Simulation summary

r2SCAN meta-GGA gives IrGe in Pnma a density of electronic states g(E) within roughly 0.2 eV on either side of the Fermi level of 0.523 states/eV per atom, an isotropic shear modulus μ (Hill approximation) of 69.72 GPa, a VRH-averaged elastic modulus E of 185.8 GPa, a Poisson's ratio (Hill) of 0.332, a speed of sound (longitudinal, polycrystalline) of 4.443 km/s and an isotropic aggregate VS of 2.227 km/s.

BEEF-vdW gives TaNb2Ni2Al7 in Cm (+1.5% uniaxial strain along [010]) a calculated electronic band gap of 0.00 eV.

OFR2 gives NbAg2 in P6/mmm an average volume per atom of 16.7 Å³/atom.

HSE06 hybrid DFT gives an ultrathin sheet of CrCoS2Br2 (+2% uniaxial strain along a shortest lattice vector) a calculated electronic band gap of 1.40 eV.

rev-vdW-DF2 gives Hf3ZrS5Te3 in P3m1 an average volume per atom of 24.9 Å³/atom.

r2SCAN0 gives AuSb3O6 in P2/m, monoclinic a calculated electronic band gap of 2.01 eV.

vdW-DF2 predicts that C10H16N2S2 in P-1, triclinic (at 1 GPa) has a calculated electronic band gap of 2.45 eV.

OFR2 predicts that Zr3TaSe8 in C2/m has a density of electronic states g(E) within roughly 0.4 eV on either side of the Fermi level of 0.339 states/eV per atom.

PBEsol+SOC predicts that MnAgO2 in P-1, triclinic has a largest single-site spin moment (m_max) of 3.434 μ_B and a largest absolute orbital contribution to an atom's magnetic moment of 0.007 μ_B.

r2SCAN meta-GGA gives Ga7N3As4 in R3m (at 8 GPa) an a-axis length of 3.572 Å, a unit-cell parameter c of 62.05 Å, a crystal density of 6.027 g/cm^3, an average nearest-neighbor distance of 2.119 Å, a min. N–1NN distance of 1.910 Å and a distance from nitrogen to the furthest atom in its first coordination sphere of 2.122 Å.

PBEsol0 predicts that Ca2Sr2Sb2Se in I4/mmm, tetragonal has a calculated electronic band gap of 1.90 eV.

evGW0@r2SCAN gives AgCN in R3m (+0.5% biaxial strain in the (11-20) plane) a calculated electronic band gap of 6.16 eV.

DFT (PBEsol) predicts that Bi2SnHf6 in P-62m, hexagonal (+1.5% uniaxial strain along [0001]) has a density of electronic states g(E) within roughly 0.2 eV on either side of the Fermi level of 0.389 states/eV per atom, a ΔE vs. the undeformed cell of 1.588 meV per atom and a uniaxial stress (tension positive) of 1.565 GPa.

HSE12s gives ScIn3S6 in R32 (R32 order with 50% unlike pairs) (remark: doubtful: it includes the strain energy of another functional's geometry) a configurational energy (R3 ordering taken as zero) of 3.433 meV per atom.

r2SCAN meta-GGA predicts that CdIn6Eu2 in P-3m1, trigonal has an isotropic aggregate VS of 1.506 km/s and a Debye temperature derived from elastic moduli of 168.0 K.

r2SCAN meta-GGA predicts that SnZnY in P63/mmc, hexagonal (-0.5% biaxial strain in the (0001) plane) has an a-axis length of 4.530 Å, a crystal density of 6.715 g/cm^3 and an average nearest-neighbor distance of 2.821 Å.